HSE06 on r2SCAN geometries gives an O atom (bonded to 4 In at 2.13 to 2.26 Å) in In-Zn-O in the amorphous phase (In:Zn at. ratio 5:1) (defect-free, melt-quenched sample 3) (remark: such values missed their lab check; a learned potential made the glass) a ¹⁷O NMR quadrupolar coupling parameter C_Q of 2.75 MHz. LAK on r2SCAN geometries gives an O atom (bonded to 3 Ga; 2.77 Å from the defect) at an O vacancy with one H 3.0 Å away (charge -1; as H on metal; the missing O was bonded to 3 Ga; the metals nearest to the vacant site are Ga at 1.0 Å, Ga at 1.8 Å, Ga at 2.5 Å, Ga at 3.0 Å and Ga at 3.2 Å) in amorphous Ga2O3 (remark: such values missed their lab check; a learned potential made the glass; metals trap two of the electrons; includes a lasting rearrangement of the glass) a ¹⁷O NMR quadrupolar coupling parameter C_Q of 4.39 MHz. r2SCAN meta-GGA predicts that an O atom (bonded to 4 In at 2.13 to 2.20 Å) in In-Ga-O in the amorphous phase (In:Ga at. ratio 3:1) (defect-free, melt-quenched sample 7) (remark: such values missed their lab check; a learned potential made the glass; the sign means little, as η is near 1) has a ¹⁷O NMR quadrupolar coupling parameter C_Q of 1.16 MHz and a ηQ of 0.92. HSE06 on r2SCAN geometries predicts that an O atom (bonded to 3 In; 3.85 Å from the defect) at interstitial H (charge +1; as a hydroxyl; nearest metals Zn at 2.4 Å, Zn at 2.5 Å, In at 2.6 Å, Ga at 2.6 Å and Ga at 2.8 Å) in amorphous phase of In-Ga-Zn-O with 4:1:1 cation stoichiometry (remark: such values missed their lab check; a learned potential made the glass) has a ¹⁷O NMR quadrupolar coupling parameter C_Q of 5.33 MHz. HSE06 on r2SCAN geometries gives an O atom (bonded to 3 Ga at 1.87 to 1.90 Å) in amorphous phase of In-Ga-Zn-O with 1:4:1 cation stoichiometry (defect-free, melt-quenched sample 8) (remark: such values missed their lab check; a learned potential made the glass) a ¹⁷O NMR quadrupolar coupling parameter C_Q of 6.74 MHz. HSE06 on r2SCAN geometries gives an O atom (bonded to 2 In and 2 Zn; 3.12 Å from the defect) at interstitial H (charge +1; as a hydroxyl; nearest metals Zn at 2.2 Å, Zn at 2.5 Å, In at 2.7 Å, In at 2.8 Å and Zn at 2.8 Å) in amorphous In-Zn oxide (In:Zn = 1:3) (remark: such values missed their lab check; a learned potential made the glass) a ¹⁷O NMR quadrupolar coupling parameter C_Q of 1.66 MHz. LAK on r2SCAN geometries predicts that an O atom (bonded to 2 Ga and 1 Zn; 3.38 Å from the defect) at interstitial H (charge -1; as H on metal; nearest metals Zn at 1.6 Å, Zn at 1.8 Å, Ga at 2.9 Å, Zn at 3.2 Å and Zn at 3.3 Å) in Ga-Zn-O in the amorphous phase (Ga:Zn at. ratio 1:1) (remark: such values missed their lab check; a learned potential made the glass; usually not the lowest form at this charge) has a ¹⁷O NMR quadrupolar coupling parameter C_Q of 5.35 MHz. HSE06 on r2SCAN geometries predicts that an O atom (bonded to 2 Ga and 1 Zn; 3.03 Å from the defect) at interstitial H (charge -1; as a hydroxyl; nearest metals Zn at 2.3 Å, Zn at 2.4 Å, In at 3.0 Å, Ga at 3.0 Å and In at 3.0 Å) in melt-quenched amorphous InGaZnO4 (quench rate 270 K/ps) (remark: such values missed their lab check; a learned potential made the glass; metals trap two of the electrons, and in HSE06 such forms are almost never as stable as charge +1) has a ¹⁷O NMR quadrupolar coupling parameter C_Q of 4.95 MHz. HSE06 on r2SCAN geometries predicts that an O atom (bonded to 4 Zn; 3.66 Å from the defect) at an O vacancy (charge 0; the missing O was bonded to 4 Zn; nearest metals Zn at 1.4 Å, Zn at 1.6 Å, Zn at 1.7 Å, Zn at 2.3 Å and Zn at 3.1 Å) in In-Zn-O in the amorphous phase (In:Zn at. ratio 1:2) (remark: such values missed their lab check; a learned potential made the glass) has a ¹⁷O NMR quadrupolar coupling parameter C_Q of 2.91 MHz. HSE06 on r2SCAN geometries gives an O atom (bonded to 1 In and 3 Zn; 3.97 Å from the defect) at an O vacancy holding one H (charge -1; as H on metal; the missing O was bonded to 3 In and 1 Ga; nearest metals Ga at 1.8 Å, In at 2.2 Å, In at 2.4 Å, In at 2.5 Å and Ga at 3.4 Å) in amorphous In-Ga-Zn oxide (In:Ga:Zn = 2:1:2) (remark: such values missed their lab check; a learned potential made the glass; it may ionize in a larger cell; metals trap two of the electrons, and in HSE06 such forms are almost never as stable as charge +1) a ¹⁷O NMR quadrupolar coupling parameter C_Q of 1.28 MHz. LAK on r2SCAN geometries predicts that an O atom (bonded to 3 Ga; 3.25 Å from the defect) at an O vacancy (charge +2; the missing O was bonded to 3 Ga; nearest metals Ga at 2.2 Å, Ga at 2.6 Å, Ga at 2.6 Å, Ga at 3.1 Å and Ga at 3.2 Å) in In-Ga-O in the amorphous phase (In:Ga at. ratio 1:2) (remark: such values missed their lab check; a learned potential made the glass; includes a lasting rearrangement of the glass) has a ¹⁷O NMR quadrupolar coupling parameter C_Q of 5.00 MHz. r2SCAN meta-GGA predicts that an O atom (bonded to 1 In and 2 Ga; 2.60 Å from the defect) at interstitial H (charge -1; as H on metal; nearest metals In at 1.7 Å, In at 3.0 Å, Ga at 3.1 Å, Ga at 3.3 Å and Ga at 3.6 Å) in amorphous In-Ga-Zn oxide (In:Ga:Zn = 2:3:1) (remark: such values missed their lab check; a learned potential made the glass; usually not the lowest form at this charge) has a ¹⁷O NMR quadrupolar coupling parameter C_Q of 5.38 MHz and a ηQ of 0.30. r2SCAN meta-GGA predicts that an O atom (bonded to 2 Ga and 1 Zn; 3.00 Å from the defect) at an O vacancy (charge 0; the missing O was bonded to 3 Ga; nearest metals Ga at 1.4 Å, Ga at 2.2 Å, Ga at 2.8 Å, Zn at 3.3 Å and Ga at 3.3 Å) in Ga-Zn-O in the amorphous phase (Ga:Zn at. ratio 2:1) (remark: such values missed their lab check; a learned potential made the glass) has a ¹⁷O NMR quadrupolar coupling parameter C_Q of 3.72 MHz and a ηQ of 0.52. r2SCAN meta-GGA predicts that an O atom (bonded to 3 In and 1 Ga; 3.08 Å from the defect) at an O vacancy with one H 2.5 Å away (charge -1; as H on metal; the missing O was bonded to 2 In and 1 Ga; the metals nearest to the vacant site are In at 1.4 Å, Ga at 1.6 Å, In at 2.2 Å, In at 3.2 Å and In at 3.5 Å) in amorphous phase of In-Ga-Zn-O with 10:1:1 cation stoichiometry (remark: such values missed their lab check; a learned potential made the glass; metals trap two of the electrons, and in HSE06 such forms are almost never as stable as charge +1) has a ¹⁷O NMR quadrupolar coupling parameter C_Q of -3.68 MHz and a ηQ of 0.45. HSE06 on r2SCAN geometries predicts that an O atom (bonded to 3 Ga at 1.81 to 1.91 Å) in In-Ga-O in the amorphous phase (In:Ga at. ratio 1:5) (defect-free, melt-quenched sample 5) (remark: such values missed their lab check; a learned potential made the glass) has a ¹⁷O NMR quadrupolar coupling parameter C_Q of 5.83 MHz. r2SCAN meta-GGA gives an O atom (bonded to 2 In, 1 Ga and 1 Zn at 1.89 to 2.31 Å) in amorphous phase of In-Ga-Zn-O with 2:1:3 cation stoichiometry (defect-free, melt-quenched sample 4) (remark: such values missed their lab check; a learned potential made the glass) a ¹⁷O NMR quadrupolar coupling parameter C_Q of 2.21 MHz and a ηQ of 0.72. r2SCAN meta-GGA predicts that an O atom (bonded to 2 In and 2 Zn at 1.99 to 2.20 Å) in In-Zn-O in the amorphous phase (In:Zn at. ratio 1:1) (defect-free, melt-quenched sample 5) (remark: such values missed their lab check; a learned potential made the glass) has a ¹⁷O NMR quadrupolar coupling parameter C_Q of -3.29 MHz and a ηQ of 0.32. HSE06 on r2SCAN geometries gives an O atom (bonded to 3 Ga at 1.86 to 1.89 Å) in amorphous Ga-Zn oxide (Ga:Zn = 5:1) (defect-free, quenched sample 8) (remark: such values missed their lab check; a learned potential made the glass) a ¹⁷O NMR quadrupolar coupling parameter C_Q of 5.75 MHz. r2SCAN meta-GGA gives an O atom (bonded to 4 Zn; 2.67 Å from the defect) at interstitial H (charge -1; as a hydroxyl; nearest metals Zn at 2.4 Å, Zn at 2.4 Å, Zn at 2.4 Å, Zn at 2.6 Å and Zn at 2.7 Å) in amorphous In-Zn oxide (In:Zn = 1:5) (remark: such values missed their lab check; a learned potential made the glass; metals trap two of the electrons, and in HSE06 such forms are almost never as stable as charge +1; includes a lasting rearrangement of the glass) a ¹⁷O NMR quadrupolar coupling parameter C_Q of 0.84 MHz and a ηQ of 0.73. HSE06 on r2SCAN geometries predicts that an O atom (bonded to 1 In and 3 Zn at 1.91 to 2.16 Å) in amorphous phase of In-Ga-Zn-O with 1:1:4 cation stoichiometry (defect-free, melt-quenched sample 5) (remark: such values missed their lab check; a learned potential made the glass) has a ¹⁷O NMR quadrupolar coupling parameter C_Q of -3.08 MHz. r2SCAN meta-GGA gives an O atom (neighbours Ga at 1.82 Å (which has 4 O), In at 2.07 Å (5 O), In at 2.13 Å (5 O); 3.49 Å from the defect) at an O vacancy holding one H (charge +1; as H on metal; the missing O was bonded to 2 In and 2 Zn; nearest metals Zn at 1.7 Å, In at 2.0 Å, In at 2.6 Å, Zn at 2.8 Å and Zn at 3.0 Å) in amorphous In-Ga-Zn oxide (In:Ga:Zn = 5:1:6) (remark: such values missed their lab check; a learned potential made the glass) a ¹⁷O NMR quadrupolar coupling parameter C_Q of 3.55 MHz and a ηQ of 0.74. r2SCAN meta-GGA gives an O atom (bonded to 1 In and 2 Ga; 3.98 Å from the defect) at an O vacancy holding two H (charge +2; as one H on metal and a hydroxyl; the missing O was bonded to 3 In and 1 Ga; nearest metals In at 2.0 Å, In at 2.2 Å, Ga at 2.4 Å, In at 2.8 Å and In at 3.8 Å) in In-Ga-O in the amorphous phase (In:Ga at. ratio 1:1) (remark: such values missed their lab check; a learned potential made the glass) a ¹⁷O NMR quadrupolar coupling parameter C_Q of 5.76 MHz and a ηQ of 0.20. LAK on r2SCAN geometries predicts that an O atom (bonded to 1 Ga and 3 Zn; 3.72 Å from the defect) at interstitial H (charge +1; as a hydroxyl; nearest metals Zn at 2.3 Å, Zn at 2.5 Å, Ga at 2.6 Å, Zn at 2.8 Å and Ga at 2.9 Å) in Ga-Zn-O in the amorphous phase (Ga:Zn at. ratio 1:2) (remark: such values missed their lab check; a learned potential made the glass; includes a lasting rearrangement of the glass; the sign means little, as η is near 1) has a ¹⁷O NMR quadrupolar coupling parameter C_Q of -2.36 MHz. r2SCAN meta-GGA gives an O atom (bonded to 1 In, 1 Ga and 1 Zn; to 2 In, 1 Ga and 1 Zn without the defect; 3.07 Å from the defect) at an O vacancy with one H 2.7 Å away (charge -1; as H on metal; the missing O was bonded to 2 In and 1 Ga; the metals nearest to the vacant site are In at 1.5 Å, Ga at 1.7 Å, In at 2.9 Å, Zn at 3.2 Å and In at 3.3 Å) in amorphous In-Ga-Zn oxide (In:Ga:Zn = 3:1:1) (remark: such values missed their lab check; a learned potential made the glass; metals trap two of the electrons, and in HSE06 such forms are almost never as stable as charge +1; includes a lasting rearrangement of the glass) a ¹⁷O NMR quadrupolar coupling parameter C_Q of 5.82 MHz and a ηQ of 0.16.